When H interstitial in amorphous In-Ga-Zn-O (In:Ga:Zn = 2:2:1) is calculated with HSE06 + transition-state theory with r²SCAN prefactors (remark: a learned potential made the glass; the activation energy is too high, to judge by measurements), the standard deviation over samples of the activation energy of the defect's diffusivity (charge +1, 100 to 400 °C) is 0.14 eV.
When H at an interstitial site in amorphous In-Ga oxide (In:Ga = 1:2 at. ratio) is calculated with r²SCAN + transition-state theory (remark: a learned potential made the glass; the activation energy is too high, to judge by measurements), the standard deviation over samples of the activation energy of the defect's diffusivity (charge +1, 100 to 400 °C) is 0.14 eV.
We ran DD-PBE0 + transition-state theory with r²SCAN prefactors on H at an interstitial site in amorphous Ga-Zn oxide (Ga:Zn = 1:2 at. ratio) (remark: a learned potential made the glass; the activation energy is too high, to judge by measurements) and found that its standard deviation over samples of the activation energy of the defect's diffusivity (charge +1, 100 to 400 °C) is 0.15 eV.